Computed values

r²SCAN run on tetragonal Al4 Mg1 Ni5 [P4/mmm] finished: reflectance dip wavelength = 520 nm, reflectance R(λ_dip) = 39 %
r²SCAN run on GaOsO4 [I41md] finished: reflectance dip wavelength = 500 nm, reflectance R(λ_dip) = 10 %
r²SCAN run on cubic Ca1 Mg1 Zn4 [F-43m] finished: reflectance dip wavelength = 620 nm, reflectance R(λ_dip) = 67 %
r²SCAN run on hexagonal Al3 Ge2 Ir1 Mg3 [P-62m] finished: reflectance dip wavelength = 460 nm, reflectance R(λ_dip) = 47 %
r²SCAN run on tetragonal Ga1 Rh4 Zn3 [I4/mmm] finished: reflectance dip wavelength = 600 nm, reflectance R(λ_dip) = 46 %
r²SCAN run on monoclinic Ba3 In2 Zn2 [C2/m] finished: reflectance dip wavelength = 570 nm, reflectance R(λ_dip) = 42 %
r²SCAN run on rhombohedral P1 S1 Zr2 [R3m] finished: reflectance dip wavelength = 400 nm, reflectance R(λ_dip) = 28 %
r²SCAN run on hexagonal C1 Mn1 Zr1 [P-62m] finished: reflectance dip wavelength = 390 nm, reflectance R(λ_dip) = 38 %
r²SCAN run on tetragonal As2 Co1 La1 Ni1 [P4/nmm] finished: reflectance dip wavelength = 640 nm, reflectance R(λ_dip) = 43 %
r²SCAN run on tetragonal C5 Y3 [P4/mmm] finished: reflectance dip wavelength = 420 nm, reflectance R(λ_dip) = 16 %
r²SCAN run on trigonal P2 Pd2 Zr1 [P-3m1] finished: reflectance dip wavelength = 570 nm, reflectance R(λ_dip) = 42 %
r²SCAN run on Ag4PoSe [Amm2] finished: reflectance dip wavelength = 610 nm, reflectance R(λ_dip) = 34 %
r²SCAN run on hexagonal Al1 Sn2 Zr6 [P-62m] finished: reflectance dip wavelength = 550 nm, reflectance R(λ_dip) = 41 %
r²SCAN run on Sc2Co3Al [P63/mmc] finished: reflectance dip wavelength = 580 nm, reflectance R(λ_dip) = 56 %
r²SCAN run on monoclinic Pd1 S4 Ti2 [C2/m] finished: reflectance dip wavelength = 480 nm, reflectance R(λ_dip) = 31 %
r²SCAN run on hexagonal Al3 Ba5 Ga2 Ge1 [P-6m2] finished: reflectance dip wavelength = 500 nm, reflectance R(λ_dip) = 44 %
r²SCAN run on orthorhombic Al5 Pd6 Zn1 [Immm] finished: reflectance dip wavelength = 450 nm, reflectance R(λ_dip) = 16 %
r²SCAN run on HfRu5Al4 [P4/mmm] finished: reflectance dip wavelength = 630 nm, reflectance R(λ_dip) = 32 %
r2SCAN+rVV10 run on rhombohedral Ba1 Te2 Y1 [R3m] finished: reflectance dip wavelength = 670 nm, reflectance R(λ_dip) = 8 %
r²SCAN run on PdInGe [F-43m] finished: reflectance dip wavelength = 680 nm, reflectance R(λ_dip) = 51 %
r2SCAN+rVV10 run on trigonal Au1 In1 Te1 [P3m1] finished: reflectance dip wavelength = 560 nm, reflectance R(λ_dip) = 57 %
r²SCAN run on cubic Au1 Li2 Tl1 [F-43m] finished: reflectance dip wavelength = 400 nm, reflectance R(λ_dip) = 10 %
r²SCAN run on orthorhombic Ag1 Ga2 Sr2 [Amm2] finished: reflectance dip wavelength = 510 nm, reflectance R(λ_dip) = 40 %
r²SCAN run on orthorhombic Ba2 Cu1 Ni2 [Immm] finished: reflectance dip wavelength = 430 nm, reflectance R(λ_dip) = 48 %